According to r²SCAN, the (111) surface of LaCo3Ga4 (P4/mmm) has a work function of 3.8 eV.
At the r2SCAN+rVV10 level, monoclinic LiBeB5As (P2_1/c) shows a net magnetization of 0.0 μB per atom.